Crystal  Symmetry  System  Theory  Remark  ²⁹Si HFC Axx (principal value of smallest magnitude) [MHz]  Middle principal silicon-29 HFC value by magnitude [MHz]  Largest-magnitude principal component of A(²⁹Si) [MHz]
Si  -  Sb-C pair (Sb_Si–C_i), charge +2, spin 1/2, about Cs symmetry, nucleus: Si with 1 C at 1.85 Å and 3 Si at 2.34 to 2.43 Å, 1.85 Å from the atom with the most spin  DFT-HSE06  the isotropic part lacks core polarization  29.4  31.6  32.9
α-quartz SiO2  P3_221  B dopant on a Si site (B_Si), charge 0, spin 1/2, about C1 symmetry, nucleus: Si with 4 O at 1.61 to 1.62 Å, 4.18 Å from the atom with the most spin  DFT-HSE06  the isotropic part lacks core polarization  0.72  1.24  1.26
4H-SiC  P6_3mc  F-P pair (F_C–P_Si), 4H polytype, charge +1, spin 1/2, on the hexagonal site of Si and the quasi-cubic site of C, about C1 symmetry, nucleus: Si with 4 C at 1.88 to 1.91 Å, 3.09 Å from the atom with the most spin  DFT-HSE06  the isotropic part lacks core polarization  -17.8  -18.4  -25.0